{"formula": "amorphous Ga-Zn mixed oxide with a molar Ga-to-Zn ratio of 1:1", "case": "O atom (neighbours Ga at 1.87 Å (which has 5 O), Zn at 1.92 Å (4 O), Zn at 1.95 Å (4 O); 5.95 Å from the defect) at an O vacancy holding one H (charge 0; as H on metal; the missing O was bonded to 2 Ga and 1 Zn; nearest metals Zn at 1.8 Å, Ga at 1.9 Å, Zn at 2.5 Å, Ga at 2.8 Å and Ga at 3.3 Å)", "xc": "LAK on r2SCAN geometries", "remark": "not checked against measurements; a learned potential made the glass; this form is never the stable one in HSE06", "one-third of the trace of the ¹⁷O hyperfine tensor [MHz]": -79.0, "¹⁷O hyperfine coupling A_xx (smallest-magnitude principal value) [MHz]": -67.0, "intermediate-magnitude principal value of the ¹⁷O hyperfine tensor [MHz]": -67.0, "¹⁷O hyperfine coupling A_zz (largest-magnitude principal value) [MHz]": -102}
{"formula": "amorphous In-Ga oxide (In:Ga = 1:1)", "case": "O atom (bonded to 3 In and 1 Ga; 3.37 Å from the defect) at an O vacancy (charge 0; the missing O was bonded to 3 In; nearest metals In at 1.7 Å, In at 1.9 Å, In at 2.6 Å, Ga at 3.4 Å and Ga at 3.5 Å)", "xc": "HSE06 on r2SCAN geometries", "remark": "such values missed their lab check; a learned potential made the glass; the sign means little, as η is near 1", "¹⁷O QCC (C_Q) [MHz]": -2.57}
{"formula": "Mo (110), bare", "case": "reaction [C4H9S]* + MoO2(acac)2 → acac* + [C4H9S]MoO2(acac) (MoO2(acac)2 = bis(acetylacetonato)dioxomolybdenum) at a full inhibitor layer of butanethiol (bound by BuSH → C4H9S* + ½ H2; 5.9 per nm²), 10 Pa gas pressure, 1.54 nm² cell", "xc": "transition-state theory on rev-vdW-DF2//r2SCAN+rVV10", "remark": "not checked against measurements; a structure isn't fully relaxed; from a constrained structure, not a true saddle; its electronic state is in doubt; the final products' energy is unknown; with estimated vibrations", "log10 of the net rate per site in s⁻¹ at 150 °C, for this reaction in the absence of competing ones": -81.7, "log10 of the net rate per site in s⁻¹ at 250 °C, for this reaction in the absence of competing ones": -67.1, "log10 of the net rate per site in s⁻¹ at 350 °C, for this reaction in the absence of competing ones": -57.1}
{"formula": "gaseous SiF3Cl", "xc": "PBE0-D3(BJ)", "magnitude of the dipole moment [D]": 0.66, "HOMO level [eV]": -10.47, "theoretical HOMO-LUMO separation [eV]": 9.95, "zero-point energy (ZPE) [kJ/mol]": 29.5, "molar entropy under standard conditions of pressure, 298 K [J/(mol K)]": 308, "ω of the strongest IR band (harmonic) [cm^-1]": 1005}
{"formula": "bare cubic TaN(100), distorted", "case": "reaction H2 → H* + H* (on the surface's metal atoms), 1.54 nm² cell, gas at 10 Pa", "xc": "transition-state theory on r2SCAN+rVV10", "remark": "this method missed its lab check on barriers; a structure isn't fully relaxed; assumes that the H is carried off; the ideal slab's distortion is peculiar to this cell", "log10 of the net rate per site in s⁻¹ at 150 °C, for this reaction in the absence of competing ones": 1.4, "log10 of the net rate per site in s⁻¹ at 250 °C, for this reaction in the absence of competing ones": 1.7, "log10 of the net rate per site in s⁻¹ at 350 °C, for this reaction in the absence of competing ones": 1.9, "log10 of the net rate per site in s⁻¹ at 450 °C, for this reaction in the absence of competing ones": 2.0}
{"formula": "In-Ga-Zn oxide (amorphous, 2:1:1 metal atomic ratio)", "case": "O atom (bonded to 2 In, 1 Ga and 1 Zn; 3.27 Å from the defect) at an O vacancy (charge 0; the missing O was bonded to 2 In, 1 Ga and 1 Zn; nearest metals Zn at 1.4 Å, In at 2.3 Å, In at 2.4 Å, Ga at 2.4 Å and Zn at 3.5 Å)", "xc": "LAK on r2SCAN geometries", "remark": "such values missed their lab check; a learned potential made the glass; it may ionize in a larger cell", "¹⁷O QCC (C_Q) [MHz]": 4.04}
{"formula": "NH3 adsorbed on GaAs(110), with one OH on each top Ga and one H on each top As", "case": "coverage 0.74 per nm², intact", "xc": "rev-vdW-DF2//r2SCAN+rVV10", "remark": "not checked against measurements; the surface is metastable, as it has a lower form; at best metastable, as a reacted form is lower in r2SCAN+rVV10; a bond of the surface opens", "E_ads (negative for stable adsorption) [eV]": -0.69}
{"formula": "MgO(100) (clean surface)", "case": "C atom (bonded to 3 H and Al; one of 2 alike) of intact adsorbed AlMe3, at a coverage of 0.71/nm²", "xc": "r2SCAN ΔSCF on r2SCAN+rVV10 geometries", "remark": "not checked against measurements", "C 1s core-level shift (CLS) referenced to C coordinated by 3 H and Al in the free AlMe3 molecule [eV]": -1.65, "initial-state contribution to the C 1s core-level shift relative to C bonded to 3 H and Al in gas-phase AlMe3 [eV]": -0.62, "final-state (screening) part of the C 1s shift (relative to C bonded to 3 H and Al in gaseous AlMe3) [eV]": -1.03}
{"formula": "N occupying the oxygen site in a-InGaZnO₄", "case": "for E_F at the conduction band minimum and ½N₂ and ½O₂ reservoirs, at the oxygen site formerly bound to gallium at 1.84 and 1.88 Å and zinc at 2.03 Å", "xc": "DD-PBE0", "remark": "a learned potential made the glass; not checked against measurements, and a related check on crystals missed; a single hole may be bound too weakly; one site in one model", "E_form, charge state 0 [eV]": 4.83}
{"formula": "a free-standing (01-12) film of 8 cation layers cut from α (corundum, R-3c) Al2O3", "case": "indexed on a 4.8 × 4.8 × 13.0 Å cell, with 1 HF taken up on each face per 24 Å² cell", "xc": "one-shot HSE06 on r2SCAN+rVV10 orbitals and geometries", "remark": "not checked against measurements", "surface energy per unit area (mean of both faces, relative to the crystal and free HF at 0 K) [J/m2]": 0.47, "relative energy (bulk R-3c corundum plus free HF at 0 K taken as zero) [meV per cation]": 89.6, "integral adsorption energy per HF, starting from the uncovered film (negative for exothermic uptake) [eV]": -2.016}
{"formula": "the gas-phase dissociation ReO2 → ReO + O", "xc": "ωB97M-V//ωB97X-D3(BJ)", "remark": "not checked against measurements; a ground state's spin is unsure; lacks the spin-orbit correction", "bond cleavage energy at 0 K [eV]": 6.63}
{"formula": "TiO₂ glass", "case": "one Ne atom, diffusion bottleneck of a single cell, in an Ti7O7 ring, centered 1.62 Å from the closest atom of the guest-free glass, closest contact d(Ne–O) = 2.18 Å", "xc": "transition-state theory on r2SCAN+rVV10", "remark": "not checked against measurements; a learned potential made the glass; bonds of the glass change; the barrier is only a lower bound for its path; uncertain by an order of magnitude or more; a real film may be far more permeable", "log_10 of the 25 °C dilute-gas permeability through that cell, expressed in mol s⁻¹ m⁻¹ Pa⁻¹": -47.6, "log_10 of the 200 °C dilute-gas permeability through that cell, expressed in mol s⁻¹ m⁻¹ Pa⁻¹": -35.2, "log_10 of the 400 °C dilute-gas permeability through that cell, expressed in mol s⁻¹ m⁻¹ Pa⁻¹": -28.9}
{"formula": "Si₂₈B₂₄N₅₄C₈H₁₀ model of amorphous SiBCN with 8 at.% hydrogen", "case": "reaction B-N + H2 → B-H + H-N of one molecule with one B-N bond, at one 1.44 Å bond picked for a low product, with the attacked B bonded to 2 N and 1 C, and the leaving N to 1 H and 2 B at angles of 104° and 114° to the bond", "xc": "PBE0-D3(BJ) on r2SCAN+rVV10 geometries", "remark": "barely checked against measurements; the glass is a bond-switching model; this glass's gap and easiest reactions may be those of defects; probably about 0.2 eV too low, to judge by coupled cluster on molecules; a higher saddle may lie on the way", "relative TS energy ΔE_TS (w.r.t. the gas-phase reactant and guest-free glass) [eV]": 1.36, "transition-state energy above the molecule's lowest state beside the bond [eV]": 1.36}
{"formula": "dissociation of adsorbed Al(CH₃)₂BrCl into Al(CH₃)₂Br* and Cl* on Al-terminated Al₃Ti(110)", "xc": "harmonic transition-state theory on RPBE//rev-vdW-DF2", "remark": "an adsorbate has partly split; the path may rise further; only an estimate, as no saddle converged; further bonds break past the saddle", "base-10 logarithm of the per-site reverse rate constant in s⁻¹ at 300 °C and unit coverages": 8.5}
{"formula": "gaseous SiFI3", "case": "10 Pa in N₂ carrier gas at 100 Pa", "xc": "unimolecular rate theory on PBE0-D3(BJ)", "remark": "the same calculation in ωB97M-V missed its lab check on main-group rates", "log₁₀ k_uni,tot (s⁻¹), upper bound for one-step decomposition at T = 100 °C": -23.0, "log₁₀ k_uni,tot (s⁻¹), upper bound for one-step decomposition at T = 200 °C": -15.2, "log₁₀ k_uni,tot (s⁻¹), upper bound for one-step decomposition at T = 300 °C": -10.2, "log₁₀ k_uni,tot (s⁻¹), upper bound for one-step decomposition at T = 400 °C": -6.8, "minimum possible temperature for the overall single-step unimolecular decomposition rate to reach 0.01 s⁻¹ [°C]": 635}
{"formula": "interstitial Cu in amorphous TiO₂", "case": "charge state +2, E_F at midgap, averaged over the lowest-energy site of each cell", "xc": "r²SCAN", "remark": "not checked against measurements; a learned potential made the glass", "formation energy in the Cu-rich limit (bulk Cu reference) [eV]": -0.82, "solution energy relative to a free copper atom [eV]": -4.72}
{"formula": "P21/c Hf₀.₅Zr₀.₅O₂ with 6.25% of the cations replaced by Ga, charge-balanced by O vacancies at 1.56% site concentration", "case": "Hf₁₅Zr₁₅Ga₂O₆₃ SQS supercell, one configuration, matched to the polar phase's (111) plane at -1% biaxial strain, own lowest-energy orientation", "xc": "HSE06 on r2SCAN+rVV10 geometries", "remark": "not checked against measurements; the monoclinic phase is strongly distorted", "theoretical band-gap energy (counting any defect levels) [eV]": 5.77}
{"formula": "a single Ir adatom at a B step (with a triangular microfacet), with Ge in every second site of its edge, of Ir(111)", "xc": "transition-state theory on PBEsol with r2SCAN+rVV10's prefactor", "remark": "the same calculation in r2SCAN+rVV10 missed its lab check on barriers; the adatom is metastable, as it's lower once it enters or rearranges the surface; the added element's arrangement is assumed; the prefactor is assumed, and may be tenfold off", "step-edge exchange rate per path for adatom descent at 25 °C [s⁻¹]": 1.7e+10, "step-edge exchange rate per path for adatom descent at 100 °C [s⁻¹]": 4.6e+10}
{"formula": "near-surface H diffusion into the Si-terminated CoSi₂(111) slab", "case": "H_ads → H_sub for the weakest-bound of 5 adatoms per cell (10.1 atoms nm⁻²), minimum-energy sites, subsurface site taken within the first 2.58 Å, coadsorbates staying on the surface", "xc": "BEEF-vdW on rescaled rev-vdW-DF2 geometries", "remark": "not checked against measurements; the thin clean slab is slightly more stable with its upper planes slid; the saddle leads to a state with another adatom moved", "overall barrier height excluding zero-point energy [eV]": 1.90}
{"formula": "In-Ga-Zn oxide (amorphous, 4:1:1 metal atomic ratio)", "case": "O atom (bonded to 3 In and 1 Ga at 1.93 to 2.30 Å), quenched sample no. 1, free of defects", "xc": "r²SCAN", "remark": "such values missed their lab check; a learned potential made the glass; the sign means little, as η is near 1", "¹⁷O QCC (C_Q) [MHz]": -1.62, "electric field gradient asymmetry parameter": 1}
{"formula": "the aqueous equilibrium [Ni(H3SiO4)(H2O)5]⁺ + H3SiO4⁻ ⇌ [Ni(H3SiO4)2(H2O)4] + H2O", "case": "ligand, in any protonation state: silicate", "xc": "ωB97M-V/C-PCM//B3LYP-D4 with no outer waters", "remark": "the same calculation in ωB97M-V/SMD missed its lab check", "log10 of the stability constant at 25 °C": 10.6}
{"formula": "clean Ge(001)-2×1", "case": "reaction Ge2H6(g) → GeH3* + GeH3* (dissociative adsorption; the two halves go to facing atoms of two dimer rows) at whichever two nearby dimer atoms give the lowest path (bare Ge and bare Ge), 2.56 nm² cell", "xc": "rev-vdW-DF2//r2SCAN+rVV10", "remark": "r2SCAN+rVV10 missed its lab check on barriers", "ΔE‡ (from the adsorbed state) [eV]": 0.60, "E_TS relative to separated reactants [eV]": 0.10, "energy barrier of the reverse step [eV]": 1.34, "overall reaction barrier, maximum energy rise from any state to a subsequent state [eV]": 0.60}
{"formula": "cleavage of the Ga-O bond in Ga(OH)₂(H₂O)-OSi(OH)₃ (a model cluster for Ga silicate) by aqueous HCl", "case": "reactants plus 3 explicit H2O, preformed etchant complex conc. 1 M, incoming group attaches to the metal first", "xc": "ωB97M-V/SMD//B3LYP-D4", "remark": "this method missed its lab check; includes the metal's uptake of water; the metal may hold too few waters; forms with a further bridge, which can be much lower, were left out", "electronic energy of the post-reactive complex measured from the reactants at infinite separation [kJ/mol]": -110.5}
{"formula": "monoclinic zirconium(IV) oxide", "sg": "P2₁/c", "case": "hydrogen–hydrogen complex (Hᵢ–Hᵢ), charge -1, spin 1/2, about C1 symmetry, nucleus: Zr with 7 O at 2.11 to 2.29 Å and 1 H at 2.40 Å, with the most spin", "xc": "r2SCAN on HSE06 geometries", "remark": "hardly checked against measurements for such a metal; this charge is never the stable one; much of the isotropic part may be the PAW potential's error; the isotropic part is numerically unsure by about 3 MHz; the orbital term is left out, and may be large; the isotropic part lacks core polarization; in a test radical the isotropic part was over 25% off the all-electron value", "⁹¹Zr isotropic hyperfine coupling constant [MHz]": 54.1}
{"formula": "germanium replacing one host atom in the outermost plane of the rhodium (100) surface", "xc": "r2SCAN+rVV10 on rescaled rev-vdW-DF2 geometries", "remark": "the same calculation in rev-vdW-DF2 missed its lab check on pure metals", "Ge_Rh defect formation energy with chemical potentials from solid Ge and solid Rh [eV]": -1.80, "energy of segregation from the corresponding site 3.7 Å deep to this site (negative if favorable) [eV]": -1.12}
{"formula": "moly disilicide", "case": "(2 2 -1) facet, C11b structure, unreconstructed, vicinal to (110), second lowest-energy edge termination in PBEsol at midway chemical potentials, whose least coordinated atom is Si with 5 neighbours, stoichiometric", "xc": "GGA-PBEsol", "remark": "not checked against measurements", "surface energy per unit area [J/m2]": 2.59}
{"formula": "bare Cu(111) versus amorphous Al2O3 with 7.2 OH per nm²", "case": "initial uptake of dichlorobis(cyclopentadienyl)hafnium with no inhibitor, precursor at 10 Pa", "xc": "transition-state theory on rev-vdW-DF2//r2SCAN+rVV10 (no better than guessing on published processes)", "remark": "this method missed its lab check on sticking probabilities; first steps on ideal surfaces, not a film's selectivity; one patch of a glass that a learned potential made; the limits are for a further step that takes 1 s or no time; the slab has a lower form; this approach missed its lab check on selectivity; uptake on Cu(111) may be too high", "lower bound on log10 of the ratio of uptake rates, Cu(111) to Al₂O₃, at 150 °C": -10.2, "lower bound on log10 of the ratio of uptake rates, Cu(111) to Al₂O₃, at 250 °C": -10.7, "lower bound on log10 of the ratio of uptake rates, Cu(111) to Al₂O₃, at 350 °C": -9.8, "upper limit of log10 of the uptake rate on Cu(111) over that on Al₂O₃ at 150 °C": -3.3, "upper limit of log10 of the uptake rate on Cu(111) over that on Al₂O₃ at 250 °C": -3.7, "upper limit of log10 of the uptake rate on Cu(111) over that on Al₂O₃ at 350 °C": -3.8}
{"formula": "Ge-Si bond breaking by HF(aq) in SiGe modeled as a GeH(GeH₃)(SiH₃)-SiH₃ cluster", "case": "3 additional explicit water molecules, 1 M etchant, direct pathway without adduct formation", "xc": "LC-ωPBE-D3(BJ)/SMD//B3LYP-D4", "remark": "this method missed its lab check", "Gibbs free energy of the reactant complex relative to the separated reactants at 25 °C [kJ/mol]": 27.6, "transition-state free energy at 25 °C for germanium–fluorine bond formation, germanium–silicon bond cleavage and 3 hydrogen transfers, referenced to infinitely separated reactants [kJ/mol]": 185.9, "ΔG of the product complex vs. separated reactants (25 °C) [kJ/mol]": 38.4}
{"formula": "amorphous In-Ga mixed oxide with a molar In-to-Ga ratio of 3:1", "case": "In atom (neighbours O at 2.15, 2.22, 2.25, 2.26, 2.28 and 2.31 Å; nearest metal In at 3.31 Å; 4.7 Å from the defect) at an O vacancy (charge +1; the missing O was bonded to 3 In and 1 Ga; nearest metals Ga at 1.9 Å, In at 2.1 Å, In at 2.4 Å, In at 2.5 Å and In at 3.7 Å)", "xc": "LAK on r2SCAN geometries", "remark": "not checked against measurements; a learned potential made the glass; the isotropic part lacks core polarization; this form is never the stable one in HSE06", "a_iso(¹¹⁵In) [MHz]": 93.0, "¹¹⁵In hyperfine coupling tensor principal component (smallest in magnitude) [MHz]": 88.0, "principal ¹¹⁵In hyperfine coupling constant of intermediate magnitude [MHz]": 89.0, "largest-magnitude eigenvalue of the In-115 hyperfine matrix [MHz]": 102}
{"formula": "Ru(CH3CH)Cp(CO)2 adsorbed on Ru(0001)", "xc": "rev-vdW-DF2", "remark": "some starts fell apart, so it may be short-lived", "adsorbate net charge from Bader charge analysis [e]": -1.15, "ΔΦ_ads at an area of 1.59 nm² per adsorbate [eV]": -1.09, "largest harmonic frequency of the adsorbed species [cm^-1]": 3170}
{"formula": "first transition state in the aqueous cleavage of the Si-H bond of SiH(SiH3)2-H (a cluster model of silicon) by HF2⁻", "case": "1 further explicit water, etchant at 1 mol/L, associative path; at this point: Si-F forms", "xc": "B3LYP-D4/C-PCM", "Si–H distance to the leaving group [Å]": 1.539, "modulus of the imaginary frequency ω_i [cm^-1]": 90, "d(Si–F) of the forming bond [Å]": 2.177, "angle θ between the incipient bond and the bond to the leaving group (LG) [degrees]": 178}
{"formula": "CH3NC(CH3)NCH adsorbed on Al/Ni-terminated NiAl(110)", "xc": "rev-vdW-DF2", "shortest interfacial C–Ni bond, adsorbate C to surface Ni [Å]": 1.94, "shortest interfacial C–Al bond, adsorbate C to surface Al [Å]": 2.31, "shortest interfacial N–Al bond, adsorbate N to surface Al [Å]": 1.98, "shortest interfacial N–Ni bond, adsorbate N to surface Ni [Å]": 2.00, "longest C-N bond length in the adsorbate [Å]": 1.46, "d(C–C) in the adsorbate [Å]": 1.49}